Relaxed structures from a DFT study of interstitial O near the interface of Al2O3 on 4H-SiC(0001)

They can include metastable forms and reference structures, such as a clean host or a free molecule. Learned potentials proposed many of the starting structures, and made any amorphous part.

A periodic cell (Al50C75H4O82Si75, charge -2), relaxed in r2SCAN:
286
Lattice="11.0974 0 0 -0.4268 11.0892 0 0.2194 0.2714 24.2736" pbc="T T T"
C 8.182 0.804 0.097
C 10.331 3.142 0.179
C 7.295 3.75 0.214
C 4.263 4.453 0.151
C 6.48 6.671 0.234
C 0.423 8.222 0.204
C 5.583 9.639 0.234
C 0.086 0.122 0.282
C 5.166 1.521 0.313
C 2.238 2.317 0.318
C 3.441 7.56 0.276
C 8.664 8.927 0.279
C 1.304 5.266 0.406
C 9.441 5.992 0.449
C 2.605 10.454 0.461
Si 8.615 2.542 0.749
Si 4.726 6.201 0.741
Si 6.486 0.278 0.789
Si 0.458 1.891 0.845
Si 5.583 3.279 0.816
Si 6.88 8.416 0.804
Si 9.008 10.704 0.817
Si 7.712 5.452 0.901
Si 1.713 7.043 0.856
Si 0.87 9.898 0.931
Si 3.501 1.079 1.016
Si 2.64 4.054 0.967
Si 9.905 7.717 0.995
Si 3.935 9.215 0.977
Si 10.709 4.757 1.05
C 6.471 0.317 2.728
C 8.603 2.538 2.712
C 5.596 3.283 2.746
C 4.732 6.24 2.706
C 6.906 8.448 2.734
C 9.031 10.686 2.74
C 0.496 1.828 2.763
C 2.618 4.029 2.835
C 7.725 5.48 2.796
C 1.756 6.993 2.78
C 3.901 9.211 2.842
C 0.895 9.934 2.818
C 3.477 1.082 2.863
C 10.718 4.761 2.889
C 9.879 7.72 2.854
Si 1.754 0.578 3.417
Si 9.872 1.322 3.374
Si 6.893 2.047 3.35
Si 3.913 2.807 3.44
Si 8.996 4.247 3.423
Si 6.011 5.006 3.38
Si 3.046 5.769 3.401
Si 8.157 7.212 3.409
Si 5.188 7.954 3.378
Si 2.188 8.707 3.431
Si 10.289 9.455 3.429
Si 7.319 10.18 3.365
Si 4.349 10.929 3.427
Si 0.914 3.529 3.451
Si 0.064 6.496 3.457
C 1.757 0.572 5.313
C 9.871 1.316 5.289
C 6.884 2.048 5.273
C 3.904 2.797 5.328
C 0.914 3.525 5.335
C 9.007 4.259 5.318
C 6.019 5.01 5.289
C 3.044 5.755 5.307
C 0.06 6.487 5.339
C 8.159 7.22 5.307
C 5.182 7.956 5.29
C 2.187 8.701 5.324
C 10.291 9.451 5.318
C 7.313 10.177 5.278
C 4.331 10.924 5.316
Si 6.465 0.322 5.911
Si 3.47 1.065 5.926
Si 0.479 1.799 5.933
Si 8.581 2.537 5.921
Si 5.615 3.286 5.92
Si 2.622 4.028 5.939
Si 10.721 4.756 5.941
Si 7.728 5.497 5.924
Si 4.751 6.24 5.927
Si 1.766 6.977 5.947
Si 9.866 7.722 5.931
Si 6.882 8.454 5.919
Si 3.903 9.192 5.927
Si 0.906 9.933 5.934
Si 9.012 10.681 5.918
C 6.453 0.316 7.799
C 3.467 1.062 7.811
C 0.482 1.794 7.82
C 8.575 2.537 7.816
C 5.616 3.287 7.811
C 2.619 4.021 7.828
C 10.72 4.753 7.827
C 7.737 5.502 7.812
C 4.751 6.238 7.82
C 1.763 6.965 7.833
C 9.867 7.722 7.809
C 6.877 8.454 7.81
C 3.896 9.191 7.823
C 0.91 9.922 7.819
C 9.011 10.678 7.806
Si 8.146 0.807 8.439
Si 5.181 1.558 8.423
Si 2.194 2.293 8.447
Si 10.286 3.019 8.437
Si 4.331 4.511 8.448
Si 9.441 6.002 8.448
Si 8.582 8.95 8.441
Si 2.614 10.428 8.449
Si 10.726 11.151 8.438
Si 7.314 3.793 8.464
Si 1.331 5.24 8.465
Si 6.461 6.727 8.458
Si 3.47 7.465 8.458
Si 0.477 8.193 8.452
Si 5.604 9.683 8.458
C 8.126 0.798 10.331
C 5.178 1.567 10.292
C 10.273 3.002 10.316
C 4.328 4.503 10.345
C 9.455 6.015 10.321
C 6.464 6.723 10.344
C 0.482 8.178 10.343
C 8.576 8.953 10.318
C 2.613 10.434 10.348
C 10.73 11.133 10.323
C 2.2 2.294 10.355
C 7.319 3.809 10.387
C 1.326 5.22 10.371
C 3.458 7.459 10.355
C 5.595 9.678 10.363
Si 3.49 1.072 10.947
Si 0.476 1.779 10.906
Si 8.56 2.515 10.903
Si 5.614 3.277 10.945
Si 8.999 10.669 10.915
Si 6.412 0.32 10.974
Si 2.624 4.016 10.954
Si 10.685 4.739 10.95
Si 7.782 5.56 11.042
Si 4.763 6.236 10.954
Si 1.751 6.938 10.969
Si 9.858 7.737 10.965
Si 6.877 8.442 11.002
Si 3.888 9.183 10.953
Si 0.912 9.895 10.95
H 0.499 1.744 12.381
H 4.732 6.208 12.445
O 10.558 4.66 12.531
O 9.064 10.74 12.547
O 6.205 0.405 12.607
O 3.626 1.144 12.614
O 8.452 2.43 12.561
O 5.579 3.181 12.612
O 2.762 4.02 12.631
O 1.822 6.891 12.628
O 9.746 7.908 12.614
O 6.916 8.314 12.6
O 3.802 9.272 12.594
O 0.899 9.696 12.589
O 7.982 5.737 12.666
Al 4.281 10.838 13.49
Al 3.944 2.846 13.59
Al 8.104 7.442 13.572
Al 6.888 2.318 13.733
Al 9.351 4.098 13.685
Al 2.002 8.492 13.685
Al 10.173 9.434 13.703
Al 9.566 1.051 13.763
Al 2.567 5.419 13.942
O 10.325 2.625 14.173
O 10.517 11.139 14.374
O 2.724 10.162 14.537
O 7.959 1.012 14.602
O 5.092 1.87 14.624
O 7.72 3.758 14.551
O 8.705 8.909 14.628
O 3.914 4.352 14.74
O 2.917 7.083 14.701
O 0.459 8.732 14.749
O 2.075 1.752 14.783
Al 1.14 11.11 14.819
O 1.249 4.585 14.934
O 9.736 5.241 15.049
Al 0.724 2.839 15.066
O 5.225 10.342 15.059
O 7.596 6.825 15.235
Al 7.866 5.12 15.716
Al 6.675 11.158 15.78
Al 0.118 5.526 15.957
Al 3.871 9.6 16.015
Al 8.15 8.385 16.244
Al 4.717 1.457 16.292
Al 4.429 4.397 16.432
Al 2.861 7.176 16.467
O 1.001 6.896 16.587
Al 0.4 8.621 16.593
O 0.626 10.707 16.552
O 11.068 2.418 16.666
O 6.228 4.362 16.674
O 2.313 8.896 16.719
O 4.539 8.014 16.843
O 6.381 1.377 16.85
O 7.396 10.017 16.903
O 3.493 11.13 16.877
O 9.727 8.431 17.141
O 4.026 2.809 17.205
O 3.251 5.545 17.225
O 8.805 5.024 17.298
Al 0.324 0.948 17.554
Al 6.906 2.927 17.639
O 0.294 4.759 17.598
Al 10.009 3.584 17.725
O 7.28 7.457 17.721
Al 2 10.493 17.735
O 8.577 2.517 17.88
Al 5.618 7.806 18.251
O 1.925 1.079 18.351
Al 1.851 5.213 18.369
Al 8.56 6.401 18.362
O 10.228 0.23 18.593
O 0.604 9.013 18.587
Al 3.259 2.171 18.72
Al 7.17 10.311 18.704
O 5.604 9.494 18.942
Al 9.962 8.869 19.001
O 2.823 9.881 19.079
O 6.25 3.443 19.247
O 2.276 3.617 19.169
O 10.445 2.856 19.33
Al 9.182 1.469 19.388
O 9.812 7.086 19.399
O 7.452 0.814 19.486
O 4.595 1.191 19.524
O 5.319 6.458 19.514
O 1.779 6.525 19.56
O 8.299 9.316 19.599
Al 1.912 8.39 19.727
O 8.011 5.486 19.752
Al 4.296 10.417 19.774
Al 6.358 5.061 19.993
Al 0.854 3.114 20.16
Al 5.872 2.15 20.464
O 3.537 8.338 20.54
Al 9.286 6.184 20.913
O 10.307 9.434 21.021
O 1.162 1.701 21.053
O 0.672 4.504 21.146
Al 4.417 6.994 21.053
O 9.63 0.896 21.158
O 1.578 10.595 21.301
Al 10.866 11.192 21.277
O 4.727 3.124 21.393
Al 1.505 6.154 21.448
Al 8.501 9.18 21.422
O 4.468 10.428 21.522
O 3.385 5.666 21.647
O 1.473 8.093 21.592
O 8.235 7.404 21.678
O 7.255 2.288 21.756
O 6.468 5.185 21.815
O 10.726 6.622 21.916
O 5.733 7.886 21.864
O 9.151 4.612 21.979
Al 2.815 9.442 22.033
O 7.204 10.293 21.988
Al 8.267 0.87 22.32
Al 2.191 1.015 22.375
Al 7.591 3.91 22.512
Al 3.893 4.128 22.52
Al -0.089 8.356 22.492
Al 5.621 9.578 22.541
Al 6.869 6.794 22.573
Al 10.819 4.516 22.68
O 0.53 0.516 23.105
O 2.715 2.656 23.099
O 9.342 9.151 23.142
O 1.314 5.333 23.247
O 3.662 8.302 23.163
O 2.775 10.897 23.294
H 5.278 1.776 23.495
H 9.675 6.329 23.635

A periodic cell (Al50C75H4O82Si75, charge -2), relaxed in r2SCAN:
286
Lattice="11.0974 0 0 -0.4268 11.0892 0 0.2194 0.2714 24.2736" pbc="T T T"
C 8.157 0.763 0.111
C 0.028 0.029 0.15
C 10.311 3.034 0.17
C 7.303 3.723 0.21
C 4.272 4.41 0.177
C 6.469 6.628 0.232
C 3.416 7.488 0.243
C 0.407 8.16 0.179
C 5.568 9.599 0.185
C 5.163 1.485 0.312
C 1.28 5.178 0.33
C 8.63 8.864 0.298
C 2.569 10.442 0.253
C 2.208 2.301 0.356
C 9.438 5.943 0.412
Si 4.724 6.162 0.75
Si 6.473 0.234 0.792
Si 0.442 1.78 0.797
Si 8.594 2.484 0.761
Si 5.597 3.241 0.83
Si 1.681 6.974 0.809
Si 6.862 8.371 0.812
Si 0.844 9.86 0.815
Si 8.986 10.645 0.817
Si 7.716 5.42 0.896
Si 3.902 9.179 0.878
Si 3.476 1.035 0.962
Si 2.625 4.016 0.984
Si 10.687 4.694 0.995
Si 9.89 7.663 0.977
C 6.456 0.27 2.721
C 0.476 1.757 2.724
C 8.59 2.493 2.708
C 5.592 3.242 2.743
C 4.719 6.201 2.699
C 1.737 6.932 2.739
C 6.88 8.41 2.729
C 0.892 9.897 2.733
C 9.01 10.637 2.734
C 3.461 1.026 2.812
C 2.606 3.993 2.833
C 10.707 4.705 2.844
C 7.719 5.446 2.785
C 9.87 7.671 2.837
C 3.872 9.178 2.763
Si 1.74 0.524 3.385
Si 9.859 1.271 3.365
Si 6.883 2.002 3.351
Si 3.901 2.759 3.418
Si 0.894 3.472 3.421
Si 8.988 4.207 3.41
Si 6.004 4.972 3.376
Si 3.031 5.731 3.395
Si 0.05 6.443 3.433
Si 8.146 7.179 3.4
Si 5.164 7.923 3.356
Si 2.166 8.664 3.377
Si 10.286 9.413 3.394
Si 7.304 10.138 3.366
Si 4.331 10.882 3.4
C 1.75 0.534 5.285
C 9.864 1.281 5.276
C 6.875 2.011 5.266
C 3.893 2.756 5.305
C 0.901 3.483 5.307
C 8.999 4.225 5.302
C 6.009 4.979 5.28
C 3.034 5.722 5.294
C 0.051 6.448 5.317
C 8.148 7.193 5.294
C 5.163 7.931 5.27
C 2.175 8.667 5.283
C 10.291 9.42 5.29
C 7.303 10.145 5.273
C 4.318 10.886 5.294
Si 6.452 0.287 5.91
Si 3.459 1.028 5.917
Si 0.473 1.762 5.921
Si 8.575 2.502 5.913
Si 5.604 3.252 5.91
Si 2.61 3.991 5.92
Si 10.714 4.72 5.927
Si 7.721 5.469 5.911
Si 4.739 6.214 5.918
Si 1.756 6.946 5.931
Si 9.86 7.692 5.914
Si 6.869 8.426 5.913
Si 3.885 9.162 5.917
Si 0.901 9.9 5.919
Si 9.006 10.648 5.91
C 6.442 0.288 7.8
C 3.461 1.037 7.804
C 0.481 1.767 7.808
C 8.571 2.508 7.804
C 5.608 3.262 7.798
C 2.613 3.995 7.808
C 10.718 4.726 7.811
C 7.733 5.482 7.791
C 4.743 6.221 7.809
C 1.759 6.945 7.817
C 9.863 7.702 7.793
C 6.868 8.433 7.804
C 3.882 9.17 7.818
C 0.909 9.899 7.808
C 9.005 10.655 7.799
Si 8.137 0.782 8.447
Si 5.173 1.534 8.428
Si 2.191 2.272 8.445
Si 10.283 2.993 8.429
Si 7.314 3.773 8.441
Si 4.324 4.493 8.432
Si 9.439 5.982 8.433
Si 0.474 8.171 8.446
Si 8.577 8.929 8.44
Si 10.723 11.126 8.434
Si 1.331 5.221 8.451
Si 6.458 6.706 8.451
Si 3.46 7.448 8.463
Si 5.59 9.655 8.466
Si 2.607 10.411 8.463
C 5.175 1.555 10.301
C 10.272 2.984 10.306
C 7.328 3.805 10.343
C 4.327 4.494 10.322
C 9.46 6.003 10.3
C 6.467 6.709 10.334
C 0.484 8.163 10.334
C 8.576 8.944 10.319
C 10.73 11.118 10.316
C 8.113 0.783 10.35
C 2.199 2.289 10.356
C 1.333 5.211 10.353
C 3.452 7.45 10.367
C 5.577 9.65 10.374
C 2.607 10.434 10.377
Si 0.477 1.764 10.908
Si 8.552 2.514 10.9
Si 5.633 3.28 10.899
Si 10.694 4.728 10.925
Si 4.767 6.223 10.947
Si 9.003 10.665 10.928
Si 6.39 0.288 11.004
Si 3.488 1.086 10.988
Si 2.625 4.014 10.955
Si 7.79 5.548 11.027
Si 1.746 6.923 10.988
Si 9.863 7.724 10.962
Si 6.878 8.426 11.004
Si 3.868 9.173 10.995
Si 0.9 9.876 10.967
H 0.513 1.721 12.38
H 4.751 6.192 12.435
O 10.605 4.67 12.503
O 6.128 0.303 12.621
O 8.433 2.503 12.552
O 5.649 3.257 12.561
O 2.786 4.05 12.63
O 8.005 5.725 12.646
O 1.813 6.88 12.645
O 9.77 7.898 12.608
O 6.932 8.301 12.601
O 0.864 9.65 12.6
O 9.114 10.764 12.557
O 3.634 1.218 12.665
O 3.716 9.281 12.652
Al 4.182 10.865 13.533
Al 4.089 3.019 13.554
Al 8.151 7.452 13.568
Al 9.399 4.121 13.661
Al 2.016 8.536 13.743
Al 10.24 9.445 13.727
Al 9.617 1.042 13.801
Al 6.947 2.438 13.78
Al 2.513 5.459 13.973
O 10.36 2.63 14.121
O 10.518 11.127 14.465
O 7.98 1.045 14.571
O 5.24 2.115 14.621
O 7.789 3.816 14.599
O 8.764 8.907 14.618
O 3.965 4.488 14.707
O 2.886 7.122 14.724
O 2.683 10.238 14.664
O 0.495 8.8 14.841
O 1.253 4.56 15.007
O 9.794 5.292 14.979
O 2 1.714 15.055
Al 0.664 2.815 15.175
O 7.628 6.857 15.225
O 5.059 10.703 15.238
Al 1.065 11.109 15.153
Al 7.992 5.195 15.73
Al 6.735 11.227 15.796
Al 0.103 5.504 16.043
Al 4.874 1.413 16.194
Al 8.178 8.408 16.235
Al 3.706 9.818 16.27
Al 4.527 4.505 16.387
Al 2.882 7.252 16.488
O 1.003 6.874 16.63
O 10.782 2.411 16.664
O 6.326 4.52 16.743
Al 0.423 8.6 16.692
O 2.281 8.92 16.839
O 7.29 9.929 16.798
O 6.529 1.473 16.894
O 4.535 8.151 16.885
O 0.428 10.727 16.854
O 3.899 0.291 17.142
O 4.254 2.876 17.081
O 9.075 5.22 17.247
O 3.333 5.611 17.235
O 9.725 8.446 17.218
Al 6.777 3.063 17.738
O 0.43 4.667 17.686
O 7.318 7.464 17.721
Al 10.931 0.989 17.815
Al 10.033 3.645 17.813
O 9.196 0.518 18.128
Al 5.691 7.929 18.223
O 8.42 3.017 18.335
O 1.77 1.387 18.433
Al 3.388 2.061 18.395
Al 2 5.141 18.397
Al 8.693 6.55 18.351
Al 1.327 10.605 18.447
Al 7.333 10.514 18.604
O 0.674 8.787 18.65
O 5.654 9.632 18.884
O 10.626 2.501 19.186
O 2.564 3.594 19.151
Al 10.031 9.004 19.165
O 10.828 10.91 19.342
O 6.048 3.534 19.382
O 4.567 1.237 19.517
Al 8.917 1.673 19.472
O 5.419 6.523 19.512
O 9.864 7.194 19.473
O 2.638 10.093 19.457
O 8.284 9.397 19.622
Al 4.321 10.531 19.632
O 7.21 0.952 19.671
O 8.154 5.502 19.711
O 1.799 6.384 19.696
Al 1.898 8.28 19.826
Al 1.172 2.68 19.886
Al 6.49 5.158 19.928
Al 5.903 2.074 20.457
O 3.533 8.184 20.499
Al 9.441 6.207 20.917
Al 4.475 6.896 21.038
O 9.57 1.112 21.139
O 1.588 1.359 21.065
O 0.747 4.053 21.08
O 10.213 9.413 21.117
Al 10.735 11.252 21.203
Al 1.519 5.707 21.387
Al 8.478 9.115 21.434
O 4.525 10.361 21.432
O 1.431 8.871 21.506
O 3.467 5.489 21.617
O 4.48 2.57 21.651
O 8.269 7.314 21.675
O 7.222 2.356 21.827
O 6.467 5.149 21.783
O 11.027 6.702 21.751
O 5.758 7.885 21.873
O 9.274 4.601 21.973
Al 3.047 9.345 21.973
O 7.274 10.331 21.993
Al 3.037 1.44 22.076
Al 8.269 0.92 22.353
Al 7.667 3.947 22.513
Al -0.033 8.446 22.48
Al 5.742 9.602 22.48
Al 3.958 4.061 22.606
Al 10.893 4.075 22.622
Al 6.888 6.768 22.578
O 2.727 10.945 23.011
O -0.198 11.26 22.99
O 3.563 8.078 23.095
O 2.645 2.788 23.174
O 1.271 5.132 23.178
O 9.258 8.979 23.183
H 5.364 1.756 23.492
H 9.713 6.254 23.598

A periodic cell (Al50C75H4O82Si75), relaxed in r2SCAN:
286
Lattice="11.0974 0 0 -0.4268 11.0892 0 0.2194 0.2714 24.2736" pbc="T T T"
C 8.136 0.778 0.11
C -0.41 11.016 0.109
C 10.289 3.028 0.163
C 7.29 3.739 0.211
C 4.266 4.409 0.177
C 6.491 6.66 0.234
C 3.427 7.49 0.232
C 0.426 8.129 0.152
C 5.569 9.616 0.181
C 2.568 10.438 0.236
C 5.146 1.494 0.311
C 2.182 2.27 0.34
C 1.279 5.16 0.321
C 8.715 8.878 0.271
C 9.44 5.944 0.41
Si 6.445 0.25 0.81
Si 0.411 1.824 0.834
Si 8.569 2.51 0.778
Si 5.588 3.247 0.838
Si 4.727 6.165 0.755
Si 1.703 6.95 0.807
Si 6.815 8.402 0.847
Si 0.874 9.808 0.834
Si 7.716 5.43 0.908
Si 3.897 9.176 0.881
Si 8.915 10.728 0.894
Si 3.465 1.028 0.966
Si 2.62 4.007 0.985
Si 10.689 4.695 1
Si 9.939 7.641 0.998
C 6.447 0.277 2.726
C 0.46 1.746 2.725
C 8.579 2.498 2.712
C 5.584 3.245 2.744
C 4.72 6.203 2.694
C 1.739 6.926 2.732
C 6.887 8.422 2.733
C 0.889 9.888 2.731
C 8.999 10.642 2.749
C 3.452 1.024 2.809
C 2.599 3.985 2.827
C 10.702 4.701 2.842
C 7.717 5.45 2.787
C 9.874 7.67 2.84
C 3.871 9.18 2.759
Si 1.74 0.518 3.395
Si 9.844 1.289 3.394
Si 6.871 2.01 3.368
Si 3.897 2.756 3.427
Si 0.893 3.477 3.433
Si 8.982 4.212 3.423
Si 6.001 4.972 3.387
Si 3.032 5.725 3.4
Si 0.055 6.437 3.445
Si 8.148 7.176 3.412
Si 5.155 7.921 3.366
Si 2.169 8.654 3.387
Si 10.288 9.407 3.408
Si 7.282 10.147 3.396
Si 4.321 10.884 3.412
C 1.745 0.532 5.284
C 9.858 1.282 5.283
C 6.87 2.012 5.271
C 3.889 2.754 5.306
C 0.898 3.48 5.308
C 8.996 4.226 5.305
C 6.006 4.979 5.28
C 3.032 5.719 5.291
C 0.05 6.446 5.319
C 8.147 7.195 5.295
C 5.162 7.931 5.269
C 2.173 8.665 5.282
C 10.287 9.421 5.291
C 7.297 10.147 5.282
C 4.313 10.886 5.295
Si 6.445 0.291 5.924
Si 3.456 1.029 5.926
Si 0.471 1.761 5.933
Si 8.568 2.505 5.928
Si 5.599 3.253 5.921
Si 2.608 3.99 5.929
Si 10.71 4.719 5.938
Si 7.717 5.47 5.922
Si 4.737 6.212 5.926
Si 1.755 6.944 5.939
Si 9.858 7.691 5.925
Si 6.866 8.425 5.926
Si 3.882 9.162 5.926
Si 0.899 9.899 5.928
Si 9.002 10.648 5.924
C 6.44 0.288 7.805
C 3.458 1.036 7.806
C 0.479 1.767 7.81
C 8.569 2.508 7.808
C 5.606 3.262 7.8
C 2.61 3.994 7.809
C 10.716 4.725 7.813
C 7.731 5.482 7.794
C 4.741 6.221 7.81
C 1.758 6.944 7.818
C 9.862 7.701 7.795
C 6.866 8.432 7.807
C 3.88 9.169 7.818
C 0.907 9.898 7.809
C 9.003 10.655 7.802
Si 5.17 1.534 8.436
Si 10.281 2.993 8.437
Si 7.311 3.774 8.45
Si 4.321 4.493 8.439
Si 9.437 5.981 8.44
Si 8.575 8.929 8.447
Si 10.721 11.126 8.441
Si 8.134 0.783 8.456
Si 2.189 2.272 8.453
Si 1.329 5.22 8.458
Si 6.455 6.705 8.459
Si 3.459 7.447 8.468
Si 0.473 8.171 8.452
Si 5.587 9.655 8.474
Si 2.605 10.411 8.469
C 5.174 1.555 10.304
C 10.272 2.984 10.31
C 7.328 3.805 10.346
C 4.326 4.494 10.324
C 9.459 6.003 10.302
C 6.466 6.708 10.338
C 0.484 8.162 10.334
C 8.575 8.944 10.32
C 10.729 11.118 10.318
C 8.112 0.782 10.354
C 2.198 2.288 10.358
C 1.332 5.21 10.354
C 3.451 7.449 10.367
C 5.575 9.649 10.375
C 2.606 10.433 10.377
Si 0.476 1.763 10.914
Si 8.552 2.514 10.906
Si 5.632 3.28 10.904
Si 10.695 4.728 10.932
Si 9.003 10.663 10.932
Si 6.389 0.286 11.009
Si 3.487 1.085 10.992
Si 2.625 4.013 10.959
Si 7.789 5.548 11.034
Si 4.765 6.222 10.953
Si 1.746 6.921 10.99
Si 9.863 7.723 10.965
Si 6.877 8.425 11.01
Si 3.866 9.17 10.997
Si 0.9 9.876 10.968
H 0.513 1.718 12.385
H 4.749 6.193 12.44
O 10.605 4.676 12.51
O 6.125 0.296 12.624
O 8.435 2.505 12.556
O 5.652 3.256 12.563
O 2.788 4.049 12.631
O 1.817 6.878 12.645
O 9.772 7.898 12.609
O 6.931 8.303 12.605
O 0.867 9.652 12.6
O 9.115 10.762 12.559
O 3.634 1.216 12.668
O 8.006 5.728 12.651
O 3.709 9.278 12.654
Al 4.178 10.865 13.529
Al 4.092 3.021 13.558
Al 8.152 7.454 13.568
Al 9.404 4.122 13.668
Al 2.023 8.531 13.733
Al 10.241 9.447 13.721
Al 9.618 1.044 13.798
Al 6.95 2.446 13.783
Al 2.524 5.462 13.966
O 10.365 2.631 14.122
O 10.521 11.129 14.462
O 7.982 1.05 14.571
O 5.248 2.123 14.627
O 7.793 3.818 14.605
O 8.769 8.91 14.616
O 3.971 4.492 14.704
O 2.892 7.126 14.722
O 2.686 10.24 14.668
O 0.501 8.797 14.833
O 1.266 4.557 15.002
O 9.8 5.286 14.997
O 2.012 1.716 15.059
Al 1.07 11.113 15.132
Al 0.674 2.814 15.166
O 7.636 6.86 15.232
O 5.05 10.717 15.247
Al 7.993 5.196 15.731
Al 6.736 11.225 15.783
Al 0.124 5.501 16.029
Al 4.877 1.404 16.189
Al 8.18 8.407 16.224
Al 3.705 9.822 16.263
Al 4.531 4.501 16.38
Al 2.89 7.252 16.483
O 1.014 6.872 16.629
O 10.792 2.405 16.664
O 6.326 4.523 16.749
Al 0.434 8.593 16.665
O 7.282 9.923 16.79
O 0.437 10.733 16.84
O 6.531 1.458 16.908
O 4.536 8.157 16.881
O 2.285 8.927 16.852
O 4.262 2.872 17.083
O 3.896 0.293 17.165
O 3.339 5.609 17.233
O 9.734 8.471 17.212
O 9.054 5.207 17.264
Al 6.776 3.061 17.725
O 0.426 4.665 17.682
O 7.326 7.47 17.728
Al 10.927 0.969 17.783
Al 10.032 3.638 17.801
O 9.19 0.518 18.116
Al 5.695 7.932 18.206
O 8.415 3.018 18.343
Al 3.391 2.044 18.379
Al 2.005 5.124 18.378
Al 8.678 6.531 18.355
Al 1.351 10.582 18.411
O 1.773 1.365 18.473
O 0.684 8.769 18.64
Al 7.322 10.524 18.573
O 5.66 9.631 18.89
Al 10.029 8.988 19.079
O 10.62 2.485 19.189
O 2.559 3.578 19.152
O 10.817 10.87 19.308
O 6.05 3.528 19.386
O 4.558 1.235 19.535
Al 8.918 1.672 19.456
O 5.422 6.516 19.501
O 9.845 7.205 19.474
O 2.636 10.085 19.472
O 8.296 9.409 19.588
Al 4.321 10.533 19.617
O 7.218 0.947 19.693
O 8.145 5.522 19.748
O 1.811 6.368 19.687
Al 1.917 8.261 19.793
Al 1.169 2.651 19.872
Al 6.482 5.149 19.917
Al 5.903 2.071 20.449
O 3.544 8.173 20.495
Al 9.44 6.214 20.915
Al 4.488 6.882 21.016
O 9.579 1.085 21.146
O 1.53 1.32 21.117
O 0.756 4.027 21.082
Al 10.72 11.215 21.114
O 10.209 9.411 21.157
Al 1.543 5.674 21.358
Al 8.458 9.137 21.351
O 4.519 10.367 21.435
O 1.444 8.859 21.481
O 3.473 5.484 21.618
O 4.474 2.565 21.661
O 11.042 6.674 21.735
O 8.328 7.362 21.749
O 7.219 2.361 21.838
O 6.471 5.166 21.789
O 5.774 7.883 21.855
Al 3.059 9.334 21.939
O 9.273 4.613 21.986
O 7.272 10.321 21.992
Al 3.041 1.429 22.057
Al 8.249 0.92 22.327
Al 0.024 8.384 22.425
Al 7.663 3.957 22.51
Al 5.735 9.594 22.467
Al 3.958 4.057 22.603
Al 10.892 4.078 22.607
Al 6.901 6.779 22.573
O 2.688 10.932 23.009
O 3.585 8.095 23.093
O 10.805 11.164 23.052
O 2.631 2.767 23.177
O 1.27 5.12 23.174
O 9.242 9.073 23.237
H 5.354 1.76 23.491
H 9.714 6.258 23.596
